First-principles data

Calculations on hexagonal lithium phosphide (P63/mmc, no. 194) (+2% biaxial strain in the (0001) plane) with DFT-r2SCAN (remark: without LO-TO splitting) yield a maximum zone-center phonon frequency (no LO-TO splitting) of 491 cm⁻¹.

With DFT-PBE, we obtain for CuI2P2Ru2 (F-43m, no. 216) (+1% uniaxial strain along [111], other dimensions held) a density of states within about 0.4 eV of the Fermi energy of 0.442 states/eV per atom and an E_strained − E_unstrained of 0.561 meV/atom.

Calculations on Co2FeMnNi4 (Pmm2, no. 25) (+2.4% uniaxial strain along [001]) with DFT-PBEsol yield a volume of 10.8 Å3/atom.

Calculations on MnFe2Co3 (Cmmm) with DFT-PBE yield a density ρ of 8.122 g/cm^3, an average nearest-neighbor distance of 2.465 angstrom, an a of 4.047 angstrom, a b-axis length of 12.15 angstrom, a c-axis length of 2.856 angstrom and a mean Co-site bond distance (CN = 12) of 2.601 angstrom.

With DFT-PBEsol, we obtain for MgZnAsI (P3m1) a Debye temperature (elastic) of 159.2 K.

Calculations on ordered Al0.75Ga0.25P0.25As0.75 (Pmm2, no. 25) with PET-OMAD-S (machine-learned potential) yield a ΔH_f of -0.42 eV/atom.

With WC, we obtain for Al2Co3Pt3 (Fmmm, no. 69) (spins alternating (001) planes) a magnetic moment per atom of 0.00 μ_B/atom.

With GFN1-xTB (tight binding), we obtain for diamond cubic silicon a Poisson's ratio (Hill) of 0.264, an estimated Vickers hardness (empirical correlation) of 7.110 GPa, a longitudinal wave velocity of the polycrystalline aggregate of 8.319 km/s, a v_t (polycrystal) of 4.711 km/s and a Debye temperature (elastic) of 556.8 K. In the lab, Si (Fd-3m) shows a Poisson's ratio of 0.28 (diamond cubic, 300 K, (100) orientation), a Knoop hardness of 1150 kgf/mm² (cubic, 298 K), a longitudinal speed of sound of 9.04 km/s, a transverse speed of sound of 5.84 km/s and a Debye temperature of 640 K (diamond, 300 K).